DFT results

PET-OMat-S (machine-learned potential) predicts that MgZnPb2As4 (magnesium zinc lead arsenide) [#82] (+2.4% [100] uniaxial strain) has a lowest optical phonon at the zone centre (negative if imaginary) of 45.05 cm⁻¹. PBEsol predicts that Ga2Al3S8 (gallium aluminum sulfide) [#12] has a lowest optical phonon at the zone centre (negative if imaginary) of 92.66 cm⁻¹. PBEsol gives the V-Mo-Cu-Al compound VMo3Cu4Al4 [#107] a lowest optical phonon at the zone centre (negative if imaginary) of 17.46 cm⁻¹. r2SCAN predicts that the Hf-Co-Zn compound Hf3Co4Zn [#166] has a lowest optical phonon at the zone centre (negative if imaginary) of 98.12 cm⁻¹.